MgAl₄SiP₆ in P2₁, No. 4 by DFT-HSE06 => calculated band gap 2.41 eV
CdAsP in P4₁2₁2, No. 92 by DFT-HSE06 => magnetic moment 0.00 μB/atom
Sc3GaN in Pm-3m, (310) surface by DFT-r2SCAN => surface energy 1.81 J/m2
LuNbO₃ in Pnma, No. 62 by r2SCAN+rVV10 => density 8.84 g/cm³, energy above competing phases 241 meV/atom, cohesive energy 7.01 eV/atom
Tl₈CaO₅ in R-3m, No. 166 by DFT-r2SCAN => shear modulus 12 GPa, Young's modulus 31 GPa
Sr₃LuBi₃ in R3c, No. 161 by r2SCAN+rVV10 => lattice thermal conductivity along a at 300 K by the Boltzmann equation in r2SCAN 1.06 W/(m K), lattice thermal conductivity along b at 300 K by the Boltzmann equation in r2SCAN 1.06 W/(m K), lattice thermal conductivity along c at 300 K by the Boltzmann equation in r2SCAN 1.25 W/(m K), free path beyond which half of the heat is carried at 300 K by the Boltzmann equation in r2SCAN 19.3 nm, mean lattice thermal conductivity with one isotope of each element at 300 K by the Boltzmann equation in r2SCAN 1.13 W/(m K), share of the heat-carrying phonons' scattering that is by four-phonon collisions at 300 K by the Boltzmann equation in r2SCAN 6.8 %
PbLa₂MnS₅ in I4/mcm, No. 140 by DFT-r2SCAN => magnetic moment 0.00 μB/atom
LiNO3 in R-3c by DFT-r2SCAN => volume 9.5 Å³/atom
Li3Co4Si8 in Pm-3m, spin-orbit: if heavy by phonons alone in r2SCAN, at 300 K => phonon-limited resistivity at 300 K in r2SCAN, with any correction for spin-orbit coupling 9.62 μΩ cm, mean free path of electrons at 300 K in r2SCAN, with any correction for spin-orbit coupling 27.6 nm
LuNiSi₃ in Cmmm, No. 65, spin-orbit: if heavy by the Boltzmann equation for a metal (on r2SCAN's electron-phonon coupling, with PBEsol's spin-orbit correction) => phonon-limited resistivity at 300 K in r2SCAN, with any correction for spin-orbit coupling 24.59 μΩ cm, phonon-limited resistivity at 300 K along the best direction 17.00 μΩ cm, ratio of the highest to the lowest resistivity by direction 4.27, mean free path of electrons at 300 K in r2SCAN, with any correction for spin-orbit coupling 8.9 nm, Drude lifetime of the electrons at 300 K in r2SCAN, with any correction for spin-orbit coupling 10.3 fs, resistivity at 300 K of a square wire 8 nm wide in r2SCAN, with any correction for spin-orbit coupling 30.1 μΩ cm
GeSbTe₃ in Pc, No. 7 by DFT-HSE06 => volume 38.2 Å³/atom
half-Heusler ZrPtSn by DFT-r2SCAN => calculated least direct gap 1.89 eV
BeGeN₂ in Pna2₁, No. 33 by r2SCAN+rVV10 => formation energy -0.83 eV/atom
CoBO₃ in R-3c, No. 167 by DFT-HSE06 => formation energy -1.85 eV/atom
MgSiAs2 in Pna21 by DD-RSH-CAM with spin-orbit coupling => calculated excess of the least direct gap over the band gap by DD-RSH-CAM 0.24 eV
HfTa₂C₂ in Immm, No. 71 by DFT-r2SCAN => bulk modulus 229 GPa
LiZnGa₃As₄ in P-4m2, No. 115, temperature: 300 by Boltzmann equation in PET-MAD, on a structure that the potential relaxed and DFT didn't => share of the lattice thermal conductivity that is tunnelling between modes at 300 K by the Boltzmann equation in a learned potential 0.96 %, share of the heat-carrying phonons' scattering that is by four-phonon collisions at 300 K by the Boltzmann equation in a learned potential 7.8 %, free path beyond which half of the heat is carried at 300 K by the Boltzmann equation in a learned potential 93.9 nm, lattice thermal conductivity along a at 300 K by the Boltzmann equation in a learned potential 13.72 W/(m K), lattice thermal conductivity along b at 300 K by the Boltzmann equation in a learned potential 13.72 W/(m K), lattice thermal conductivity along c at 300 K by the Boltzmann equation in a learned potential 11.04 W/(m K)
ScTa4C4 in I4/m by DFT-PBEsol => bulk modulus 250 GPa
Li₂Zn₂InGaP₄ in P3m1, No. 156 by DFT-HSE06 => calculated least direct gap 1.34 eV, density 4.12 g/cm³, energy above competing phases 72 meV/atom
HfTa2Nb5 in R-3m by DFT-r2SCAN => logarithmic mean energy of the phonons that couple in r2SCAN 12.7 meV, London penetration depth without defects in r2SCAN 50 nm, coherence length without defects in r2SCAN 18 nm, spread of the superconducting gap over the Fermi surface in r2SCAN 22 %, product of λ and the phonons' mean square energy in r2SCAN 278 meV², depairing current density without defects 218 MA/cm²
RbMn₄O₈ in C2/m, No. 12 by DFT-r2SCAN => density 3.67 g/cm³, energy above competing phases 29 meV/atom, cohesive energy 4.85 eV/atom
Si2O3Br2 in C2 by DFT-r2SCAN => volume 21.8 Å³/atom
alpha-PbF₂(112) surface by r2SCAN+rVV10 => surface energy 0.45 J/m2
MnPt₃O₆ in Cmmm, No. 65 by r2SCAN+U => bulk modulus 217 GPa
Cr4AlB4 in Immm, spin-orbit: if heavy by DFT-r2SCAN => phonon-limited resistivity at 300 K along the best direction in r2SCAN, with any correction for spin-orbit coupling 16.14 μΩ cm, ratio of the highest to the lowest resistivity by direction in r2SCAN, with any correction for spin-orbit coupling 11.25, phonon-limited resistivity at 77 K by Ziman's formula in r2SCAN, with any correction for spin-orbit coupling 1.31 μΩ cm, rise of the phonon-limited resistivity with temperature at 300 K in r2SCAN, with any correction for spin-orbit coupling 0.458 % per K, Drude lifetime of the electrons at 300 K in r2SCAN, with any correction for spin-orbit coupling 25.4 fs, plasma energy in r2SCAN, with any correction for spin-orbit coupling 2.68 eV
HgNiO3 in P63/m, no spin by r2SCAN+U => density 8.31 g/cm³
kyanite (Al2SiO5) in P-1 by DD-r2SCANH => excess of the least direct gap over the band gap by DD-r2SCANH 0.12 eV
W₅Re₃ in P-4m2, No. 115 by DFT-r2SCAN => bulk modulus 341 GPa
Al₁₁O₁₅N in P1, No. 1 by DFT-HSE06 => calculated band gap 5.99 eV
CuMg₅O₆ in C2/m, No. 12 by r2SCAN+U => largest atomic moment 0.69 μB, magnetisation 0.00 T, lead of parallel spins over the best other order -1 meV per magnetic atom
LiCa₄AlAs₄ in P2₁, No. 4 by DFT-r2SCAN => magnetic moment 0.00 μB/atom
Ir₂Sb₅As in C2/m, No. 12 by DFT-r2SCAN => shear modulus 70 GPa, Young's modulus 174 GPa